PBEsol gives Cu6Sn5 (C2/c) (η′-phase structure, axes b < c < a, β = 98°, in shear on (110) along [-110], other stresses relaxed) a shear component of the Cauchy stress at an imposed shear strain of 19.2% of 6.21 GPa, a shear component of the Cauchy stress at an imposed shear strain of 21% of 6.16 GPa and a shear component of the Cauchy stress at an imposed shear strain of 24.5% of 3.95 GPa. harmonic transition-state theory on rev-vdW-DF2 predicts that the reaction Ir(EtCp)(chd)* → Ir(chd)* + (EtCp)* on Ir(211) precovered with 1.6 (EtCp) per nm² (1.82 nm² cell, chd: 1,3-cyclohexadiene) (remark: this method missed its lab check on clean surfaces' barriers; the barrier may be far too high, as the path may not begin at the reactant's lowest pose; may be too fast, as any rise to the separated fragments isn't counted) has a log10(sr) at 300 °C, with sr the reactive sticking coefficient without blocking by the layer of 0.0. r²SCAN+rVV10 predicts that a Si atom (in Cl3Si; bonded to 3 Cl, and to O of the surface) of the adsorbed product of the step O-H* + SiCl4 → O-SiCl3* + HCl on Ge(100)-(2×1) with every dimer capped by one OH and one H, the OH groups aligned on one side of the row (adsorbed at an areal density of 0.78/nm²) (remark: the product may have lower forms) has a shortest Si-Cl bond distance of 2.02 Å, a Si-Cl bond length (max) of 2.05 Å, a distance from adsorbate Si to the bonded surface O atom of 1.59 Å and a z coordinate relative to the highest non-hydrogen atom of the slab without adsorbate of 0.9 Å. HSE06 on r²SCAN geometries gives a Zn atom (bonded to 4 O at 1.90 to 2.02 Å) in amorphous InGaZnO_x (In/Ga/Zn molar ratio 1/1/4) (quenched sample no. 5, free of defects) (remark: such values missed their lab check; a learned potential made the glass) a QCC C_Q for Zn-67 of 18.1 MHz. r²SCAN gives Zn on Ga's site with added H near the interface of Al2O3 on GaN(0001) (in the GaN, 3.4 Å away from interface 1 with Al2O3, gallium face (0001)) (remark: one site in one model; not checked against measurements) a binding energy Eb referenced to an isolated H atom, positive for a bound state, with the defect charge unchanged at 0 of 3.52 eV, a binding energy of H in the p-type limit (EF at the GaN VBM, free-atom reference, positive if bound) of 3.52 eV, an energy cost of removing the bound H as a free atom with EF at mid-gap of GaN of 2.54 eV and an energy released on binding a free H atom with the Fermi level at the bottom of the GaN conduction band of 1.36 eV. optB88-vdW on rev-vdW-DF2 geometries predicts that an ordered monolayer of the phosphonic acid C10H6F17O3P (R-PO(OH)2 → RPO3* + H2, R = 1H,1H,2H,2H-perfluorodecyl) on unmodified gold (111) (grafting density 2.29 molecules/nm², 1 per simulation cell) (remark: not checked against measurements; noisy by about 0.05 eV; without the herringbone reconstruction) has a Φ_bare of 5.50 eV. G0W0@ωB97X-D3(BJ)//ωB97X-D3(BJ) predicts that gaseous AsOF (name: fluorooxoarsenic) has a BE of occupied level 1 (levels counted from the highest, degeneracies grouped) of 11.8 eV, a BE of occupied level 2 (levels counted from the highest, degeneracies grouped) of 12.8 eV, a BE of occupied level 3 (levels counted from the highest, degeneracies grouped) of 15.8 eV, a BE of occupied level 4 (levels counted from the highest, degeneracies grouped) of 15.9 eV and a BE of occupied level 5 (levels counted from the highest, degeneracies grouped) of 20.0 eV. HSE06 ΔSCF on r²SCAN+rVV10 geometries predicts that a C atom (in C8H22HfN3; bonded to 2 H, N and C; one of 4 alike) of the adsorbed product of the step O-Hf(NEt2)3* + NH3 → O-Hf(NH2)(NEt2)2* + HNEt2 (earlier: Hf(NEt2)4 binds at O-H and loses NEt2 as HNEt2) on α-cristobalite SiO2(101) with 4.9 single silanols per nm² (coverage 0.61 per nm²) (remark: not checked against measurements; the product may have lower forms) has a core-level C 1s binding-energy shift (relative to C bonded to 2 H, N and C in gaseous Hf(NEt2)4, a mean over 8 such atoms) of 0.07 eV. HSE06 on r²SCAN+rVV10 geometries gives ZrO2:Ba (Pca2₁, 6.25% cation-site substitution, 3.12% of O sites vacant for charge balance) (epitaxially strained to the (111) plane of the polar phase at -2% biaxial strain, in its own lowest-energy orientation, single Zr30Ba2O62 SQS) (remark: not checked against measurements) a calculated band-gap energy (counting any defect levels) of 5.23 eV. DD-PBE0 on HSE06 geometries predicts that a W_i center in gallium nitride (GaN) (charge +2, spin 1, about Cs symmetry, nucleus: W with 4 N at 1.96 to 2.54 Å and 1 Ga at 2.38 Å, part of the defect and with the most spin) (remark: transition-metal guests' couplings missed their lab check; the orbital term is left out, and may be large; the isotropic part lacks core polarization) has an anisotropic ¹⁸³W hyperfine coupling constant b (A∥ = a + 2b) of 14.3 MHz. r²SCAN on r²SCAN+rVV10 geometries predicts that an F atom (bonded to Si, and to Zr of the surface; one of 2 alike) of intact adsorbed SiF4 on hydroxylated (-111) surface of monoclinic ZrO2 with 4.5 bridging OH groups per nm² (adsorbed at an areal density of 0.75/nm²) (remark: a bond of the surface opens) has a net Bader charge of the fluorine atom in the ground state of -0.85 e, a Bader charge on core-ionised F, counting the hole's positive charge of -0.05 e, a Bader electrons gained by the adsorbate upon core-hole creation (overestimates the charge transfer) of 0.17 and a full span of initial-state F 1s XPS shifts within the set of like atoms (highest − lowest) of 0.34 eV. PBEsol ΔSCF on HSE06 geometries gives an O atom (bonded to 2 Hf at 1.92 to 2.39 Å and 1 Y at 2.23 Å; bonded to the added Y; 0.8 Å into the monoclinic HfO2 from the interface) at Y on Hf's site (charge -1; 0.9 Å into the monoclinic HfO2 from the interface) in a stack of layer of (001)-oriented m-HfO2 with an amorphous SiO2 underlayer (remark: atoms' shifts narrowly missed their lab check; one small model of the interface) an O 1s CLS vs. the average BE in the defect-free m-HfO2 interior of -0.87 eV, an O 1s core-level shift in the initial-state approximation, referenced to the average over interior sites of defect-free m-HfO2 of -0.91 eV and a final-state (screening) contribution to the O 1s binding-energy shift with respect to the mean peak position inside the monoclinic HfO2 without the defect of 0.04 eV.